Calculated properties

Q: What does r²SCAN give for platinum?
A: The bulk modulus is 272 GPa.
In the lab, it shows a bulk modulus of 277 GPa (isothermal).

Task: estimate the r²SCAN result for Fe2Ga3Ge (Fd-3m, no. 227).
Answer: calculated energy gap 0.15 eV

Q: What does r²SCAN give for ordered Cd0.25Zn0.75Te (I-42m, no. 121)?
A: The V/N is 30.1 Å3/atom.

Task: estimate the Boltzmann equation in r2SCAN+U, with Bi's mass set to 55.9 result for Bi2Fe4O9 (Pbam, no. 55) (temperature: 300, grain: 50, mass of: Bi, mass: 55.9).
Answer: average phonon linewidth-to-frequency ratio at 300 K from the r2SCAN+U Boltzmann transport equation with the mass of one element modified 2.77 %, fraction of κL due to wave-like tunneling at 300 K from the r2SCAN+U Boltzmann transport equation with one element's atomic mass altered 14.31 %, ratio of four-phonon to total scattering for heat-transporting modes at T = 300 K in an r2SCAN+U BTE calculation with the mass of one atomic species altered 13.2 % and κ-weighted median phonon MFP at 300 K with mass substitution on one element (Boltzmann transport, r2SCAN with Hubbard U) 54.4 nm

Q: What does r²SCAN give for CuSn2Sb3 (Cc)?
A: The bulk modulus is 49 GPa.

Task: estimate the r2SCAN, with independent particles result for SrPd2Al5 (P4mm).
Answer: film extinction coefficient at 193 nm 1.55, refractive index n of the film at 193 nm 0.93 and layer thickness d (OD = 3, λ = 193 nm) 73 nm

Q: What does Meep, on r2SCAN give for Sc2CuSi3 (P6/mmm, no. 191)?
A: The extinction ratio of the wire grid at 193 nm is 19.9 dB and the WGP transmittance at 193 nm is 34 %.

Task: estimate the r²SCAN result for Zr4Pt2N (Fd-3m, no. 227).
Answer: shear elastic modulus 77 GPa and E 203 GPa

Q: What does phonons at Γ and the response to a field (r2SCAN) give for cubic ZnIn2S4 (Fd-3m) (temperature: 900, bands: hse06, carriers: holes, doping: 19)?
A: The static dielectric constant used in AMSET is 12.9 and the effective polar optical phonon energy is 39 meV.

Q: What does r²SCAN give for CsCu4Se3 (P4/mmm, no. 123)?
A: The ΔHf is -0.46 eV atom⁻¹.

Q: What does r²SCAN give for the (211) surface of FeSi2 (Cmce) (no spin)?
A: The E_surf is 2.19 J/m2.

Task: estimate the r²SCAN result for L12 FeNi3(221) surface.
Answer: work function 4.55 eV

Q: What does r2SCAN+rVV10 give for Ag3Hg2In3Te8 (P-4)?
A: The maximum directional lattice thermal conductivity at 300 K from the Boltzmann transport equation with r2SCAN is 0.74 W/m·K.

Task: estimate the r2SCAN+rVV10 result for Rh3Pb2S2(001) surface (C2/m, no. 12).
Answer: work function 4.76 eV

Q: What does HSE give for Dy2O2(CO3) (Cmcm, no. 63)?
A: The ρ is 7.17 g/cc and the decomposition energy (negative if stable) is -13 meV/atom.

Q: What does r²SCAN give for stannite Cu2ZnSiTe4 (I-42m)?
A: The εs is 12.9.

Task: estimate the HSE result for LiNbO3-type ZnSnO3 (R3c).
Answer: calculated energy gap 3.20 eV
Experimentally, it has a band gap of 3.4 eV.

Q: What does r2SCAN+D4 give for HfBr (R-3m)?
A: The V/N is 24.6 Å3/atom.

Q: What does PBEsol, with independent particles give for ScNbGe (P4/nmm, no. 129) (gap: HSE06, wavelength: 365, period: 100, width: 30, height: 150)?
A: The refractive index n of the film at 365 nm is 2.22 and the film extinction coefficient at 365 nm is 2.86.

Task: estimate the Boltzmann equation in r2SCAN result for tetragonal zirconia.
Answer: ratio of coherence conductivity κc to total lattice thermal conductivity κL at 300 K (BTE with the r2SCAN functional) 9.00 %, ratio of maximum to minimum directional lattice thermal conductivity at 300 K from the Boltzmann transport equation with the r2SCAN functional 1.37, κ_lat along the lowest-conductivity axis (T = 300 K, BTE, r²SCAN) 4.38 W/m·K, average relative linewidth ⟨Γ/ω⟩ at 300 K from the r2SCAN phonon Boltzmann equation 5.10 %, average lattice thermal conductivity at 300 K from the Boltzmann transport equation with r2SCAN 5.47 W/m·K and average lattice thermal conductivity at 300 K for a grain size of 20 nm (r2SCAN) 3.99 W/m·K
As measured, ZrO2 (P42/nmc) has a thermal conductivity of 3 W/(m K) (tetragonal (Y-TZP), ceramic, yttria-stabilised).

Task: estimate the r²SCAN result for Sr3CaHf4O12 (Pm).
Answer: V/N 13.4 Å3/atom

Task: estimate the r²SCAN result for MgNiP (Pnma, no. 62).
Answer: proportion of the positive part of the thermal expansion coefficient α at 300 K cancelled by phonons with Grüneisen parameter γ < 0, from the r2SCAN functional 0.00 %, r2SCAN full-QHA average linear CTE at 300 K 16.7 10⁻⁶/K and isentropic pressure derivative of temperature (∂T/∂p)_S at 300 K (r2SCAN meta-GGA) 4.85 K/GPa

Q: What does r²SCAN give for InAlTe3 (Cc, no. 9)?
A: The high-frequency dielectric constant ε∞ is 7.98, the lowest zone-centre optical mode frequency is 38 cm⁻¹ and the frequency of the highest optical mode at the Γ point (LO–TO splitting included) is 358 cm⁻¹.

Q: What does r²SCAN give for SrErCd4 (P6/mmm)?
A: The ρ is 7.26 g/cc, the decomposition energy (negative if stable) is -13 meV/atom and the N(EF) is 0.45 per eV per atom.